First-principles data

Task: estimate the MACE-MPA-0+D3(BJ) (machine-learned potential) result for CaCdPH (No. 166).
Answer: wavenumber of the lowest-lying optical phonon at the Brillouin zone centre (negative if imaginary) 73.33 1/cm

Q: What does r2SCAN+SOC give for Nb₃GaN (No. 63)?
A: The enthalpy of formation is -0.8 eV/atom.

Task: estimate the DFT-PBEsol result for MnIrNiAl (Pmmm).
Answer: enthalpy of formation -0.4 eV/atom

Q: What does SCAN give for Rb₂CuRhF₆ (No. 225)?
A: The electron effective mass m* is 0.98 m_0.

Q: What does hybrid DFT (HSE06) give for Co5PtPdNi3 (Amm2)?
A: The calculated VBM–CBM gap is 0.0 eV.

Task: estimate the WC result for V₂CrSi₆ (No. 21) (+3% (100) biaxial strain).
Answer: average DOS within approximately ±0.2 eV of the Fermi level 0.635 states/eV per atom

Q: What does DFT-PBEsol give for Co₂Pd₂Fe₃ (No. 107)?
A: The average DOS within approximately ±0.2 eV of the Fermi level is 0.664 states/eV per atom, the spin polarization near EF is -51.97 % and the largest on-site spin moment is 2.837 μB.

Q: What does hybrid DFT (HSE06) give for LiPbCoH₆ (No. 156)?
A: The calculated VBM–CBM gap is 2.9 eV.

Q: What does MACE-MPA-0 (machine-learned potential) give for Rb2FeSe2O6 (R-3m)?
A: The bulk modulus is 48 GPa.

Task: estimate the r2SCAN+D3(BJ) result for C2H6Se6 (P21/c).
Answer: avg. 1NN shell distance (Se site) 1.791 Å

Task: estimate the DFT (r2SCAN) result for TiNi₆Pb (No. 123).
Answer: enthalpy of formation -0.1 eV/atom

Q: What does DFT-PBEsol give for Zn₂PbTe₄ (No. 121) (with the lattice vectors of Zn₂GeTe₄)?
A: The average DOS within approximately ±0.2 eV of the Fermi level is 0.347 states/eV per atom.